| formula | space group | case | theory | remark | result | experimental value |
|---|---|---|---|---|---|---|
| Cd2Mg2HgZnS6 | Cm | - | DFT (PBEsol) | - | volume 23.1 Å³/atom | - |
| TeSe2 | C2 | ε_[010] = +1.6%, uniaxial | rVV10 | doubtful: it relaxed to a cell whose proportions differ from the given one's by over 8% | volume 29.5 Å³/atom | - |
| HfZr2VN4 | Pmmm | - | DFT (PBEsol) | - | energy of formation -1.71 eV/atom | - |
| La3FeBi | R3m | +2% (0001) biaxial strain, out-of-plane dimension fixed | MACE-MPA-0 (machine-learned potential) | - | energy relative to the unstrained cell 8.515 meV/atom; mean in-plane stress, positive in tension 2.195 GPa | - |
| Sc2S2Se | Immm | - | HSEsol | - | theoretical band gap 2.05 eV | - |
| AlGa3S4Te2 | Cm | - | DFT (PBEsol) | - | static permittivity 9.3 | - |
| HfMnPdRh | F-43m | - | SCAN | - | density of states within about 0.2 eV of the Fermi level 0.615 states/eV per atom; mean Fermi velocity 5.082 10⁵ m/s; spin polarisation near the Fermi level 4.34 %; largest spin moment on one atom 4.164 μB | - |
| Co4Ni4AsP3 | I4mm | at 2.5 GPa | DFT (r2SCAN) | without LO-TO splitting | top optical phonon 480 cm-1 | - |
| BeCuAgGeS4 | I-4 | - | DFT (LDA) | - | theoretical smallest direct gap 0.404 eV | - |
| Mg2CdZn2O5 | I-4m2 | - | DFT (r2SCAN) | - | energy of formation -2.01 eV/atom | - |
| CsCl-type CdO | - | - | RPA@r2SCAN | - | energy of formation -0.84 eV/atom | CdO (cubic, Fm-3m): formation enthalpy -254.6 kJ/mol (293 K) |
| Pb4SnSTe4 | R-3m | +2% (10-10) biaxial strain, out-of-plane dimension fixed | DFT (PBEsol) | without LO-TO splitting | top optical phonon 174 cm-1 | - |